Compound & Symmetry & Case & Theory & Remark & Result \\
\hline
In2AlBi3 & #156 & cell parameters taken from In2AlSb3 & HSEsol & - & calculated band gap Eg 0.00 eV \\
PtCuAl3 & P3m1 & +1% biaxial strain in the (0001) plane & EAM (force field) & without LO-TO splitting & ω_max(Γ) 323 1/cm \\